DFT results

ScVO3 (Ibca) was studied in DFT-HSE06, where its E_f equals -3.25 eV atom⁻¹.
Within DFT-r2SCAN, Mn9Co4Ga11 (C2/m) (remark: the magnetic order is undecided) is found to have a maximum magnetic moment on an individual atom of 3.83 μ_B, a spontaneous magnetization of 0.00 T, a modulus of the electron spin polarization P(EF) of 0.00 % and a FM stabilisation energy against the most favourable competing order of -33 meV per magnetic atom.
LuCuSb2 (P4/nmm) was studied in rev-vdW-DF2, where its volume per atom equals 21.8 Å^3/atom.
LiCa2 (P4/nmm) was studied in DFT-r2SCAN, where its total magnetic moment per atom equals 0.00 μB/atom.
CoNiSi4 (P4/mmm) was studied in DFT-r2SCAN, where its calculated energy gap equals 0.00 eV.
Within AFQMC on cohesion (against r2SCAN), BaS3 (barium trisulfide) (P-421m) is found to have an AFQMC correction to the cohesive energy of 0.04 eV atom⁻¹.
Within DFT-HSE06, SiSe (Pnma) is found to have a calculated energy gap of 0.83 eV.
NiTeO3 (Pnma) was studied in r2SCAN+U+rVV10, where its K0 equals 124 GPa.
Within derived from AFQMC on cohesion (with the RPA's size correction), AgCuCdSiS4 (I-4) is found to have a correlation contribution to E_coh of 1.62 eV atom⁻¹.
Within DFT-r2SCAN, Sc2NCl (R-3m) is found to have a modulus of rigidity (G) of 64 GPa and a Young's modulus E of 159 GPa.
Within rev-vdW-DF2, sulphotsumoite (Bi3Te2S) is found to have a volume per atom of 32.3 Å^3/atom.
Nd5Ru2O12 (C2/m) was studied in DFT-r2SCAN, where its K0 equals 156 GPa.
LiSbSe2 (I41/amd) was studied in DFT-r2SCAN, where its total magnetic moment per atom equals 0.00 μB/atom.
The (310) surface of Mn2Al3 (P4132) was studied in DFT-r2SCAN, where its γ_surf equals 1.56 J/m^2.
Within DFT-r2SCAN, the (11-20) surface of Sr3IrN3 (P63/m) is found to have an E_vac − EF of 2.52 eV.
Within DFT-r2SCAN, K2LiMnH6 (Fm-3m) is found to have an E_f of -0.20 eV atom⁻¹.
The (001) surface of MnFeGa (Pnma) was studied in DFT-r2SCAN, where its E_vac − EF equals 4.17 eV.
Within PBEsol+DMFT at 600 K with a fixed double counting, paramagnetic, Nb2Co3Ga (P63/mmc) is found to have a paramagnetic DMFT band gap of 0.0 eV, a DMFT quasiparticle mass enhancement m*/mb of 1.46, a linear specific-heat coefficient γ (DMFT, per f.u.) of 33.6 mJ/(mol K²), a largest instantaneous local magnetic moment along one axis from DMFT of 1.76 μ_B and a largest long-lived local moment along one axis in paramagnetic DMFT of 0.42 μ_B.
Ag2CdSnTe3S (Cm) was studied in DFT-r2SCAN, where its E_f equals -0.30 eV atom⁻¹.
Within the RPA on the spins' coupling (on r2SCAN+U's orbitals), Fe2TiO4 (C2/c) is found to have a FM stabilisation energy in the random-phase approximation (RPA) of -35 meV per magnetic atom.
Cd2Ge2As3N (C2) was studied in DFT-r2SCAN, where its K0 equals 74 GPa.
Li3Sc5S8 (R-3m) was studied in DFT-r2SCAN, where its theoretical density equals 2.96 g/cm³, its energy above the lowest-energy combination of other phases equals -5 meV atom⁻¹, its cohesive energy equals 5.10 eV atom⁻¹ and its Fermi-level density of states equals 0.25 per eV per atom.
ScGaTe3 (Cmc21) was studied in r2SCAN+rVV10, where its E_f equals -0.90 eV atom⁻¹.
Within diffusion Monte Carlo on cohesion (with LDA's fixed nodes, against r2SCAN), Sc2S3 (R-3c) is found to have a diffusion Monte Carlo correction to the cohesive energy of -0.09 eV atom⁻¹.
RbCrV2O7 (P2/c) was studied in DFT-r2SCAN, where its volume per atom equals 12.5 Å^3/atom.
Ti6Pd7Al16 (Fm-3m) was studied in DFT-r2SCAN, where its volume per atom equals 15.5 Å^3/atom.
Within r2SCAN+rVV10, NaC2H3N4·2H2O (P-1) is found to have a total magnetic moment per atom of 0.00 μB/atom.
Within DFT-r2SCAN, CoNi (P-6m2) is found to have a volume per atom of 10.6 Å^3/atom.
CaAg (Cmcm) was studied in DFT-r2SCAN, where its K0 equals 38 GPa.
Within diffusion Monte Carlo on cohesion (with LDA's fixed nodes, against r2SCAN), Ba4OF6 (P42/nmc) is found to have a diffusion Monte Carlo correction to the cohesive energy of -0.10 eV atom⁻¹.
zinc-blende InP (F-43m) was studied in G0W0@r2SCAN, where its minimum direct band gap Eg (G0W0 on r2SCAN) equals 1.39 eV and its energy of the minimum direct gap above Eg in r²SCAN-based G₀W₀ equals 0.00 eV. In experiments on it, the band gap is 1.34 eV (298 K).
Within r2SCAN+rVV10, the (20-1) surface of Sb2AsS2 (C2/m) is found to have a γ_surf of 0.27 J/m^2.